formula	space group	case	method	remark	result
K2BaMo2O8	R-3m	+2% uniaxial strain along [1-100]	r2SCAN meta-GGA	-	total energy per atom referenced to zero strain 0.826 meV/atom; uniaxial normal stress (compression negative) 0.777 GPa
IrPt$_{4}$	No. 87	uniaxial [110] strain of -2%	MACE-MPA-0 (machine-learned potential)	-	total energy per atom referenced to zero strain 3.984 meV/atom; uniaxial normal stress (compression negative) -4.212 GPa
Zr$_{4}$InC$_{2}$S	No. 187	-	DFT (PBEsol)	-	average DOS within approximately ±0.2 eV of the Fermi level 0.252 states/eV per atom; shear modulus (VRH average) 102.8 GPa; modulus of elasticity (Hill average) 250.2 GPa; elastic stiffness coefficient c$_{11}$ 286.1 GPa; elastic stiffness coefficient c$_{12}$ 70.78 GPa; elastic stiffness coefficient c$_{13}$ 87.12 GPa
BaIn$_{2}$	No. 74	-	HSE06 hybrid DFT	-	average volume per atom 33 Å³/atom
Na3Tl2InO6	C2/m	-	r2SCAN meta-GGA	-	electron band mass 0.27 m0
In4NAs3	P3m1	on the lattice of In4NP3	HSE06 hybrid DFT	-	theoretical band-gap energy 0.0 eV
Cs$_{3}$LaSc$_{2}$S$_{6}$	No. 8	-	r2SCAN meta-GGA	without LO-TO splitting	highest optical phonon frequency at Γ 289 cm^-1
LaZrN2	R-3m	-	r2SCAN meta-GGA	-	ρλ perpendicular to the c-axis 13.58 10⁻¹⁶ Ω m²; (ρλ)_c 13.62 10⁻¹⁶ Ω m²
Lu$_{6}$TeO$_{12}$	No. 148	-	SevenNet-l3i5 (machine-learned potential)	without LO-TO splitting	highest optical phonon frequency at Γ 690 cm^-1
RbFeO$_{6}$Cl	No. 149	-	MACE-MPA-0 (machine-learned potential)	without LO-TO splitting	highest optical phonon frequency at Γ 609 cm^-1
CaTiPt$_{2}$Sn	No. 119	-	PET-MAD-S 1.6 (machine-learned potential)	-	compression modulus 112 GPa
Ti$_{3}$Te	No. 221	-	r2SCAN+SOC	-	theoretical band-gap energy 0.0 eV